DFT results

Within r2SCAN-L, neutral antisite palladium on the gold sublattice in PdAu2Ag5 [Pbam, no. 55] (32-atom cell) is found to have a density of states within about 0.4 eV of the Fermi level of 0.282 states/eV per atom.

Experiment gives bulk Y2O3 (cubic, Ia-3) a band gap of 5.6 eV. a B-type Y2O3(001) slab (14.0 Å film) was studied in r²SCAN, where its calculated smallest direct gap equals 1.312 eV.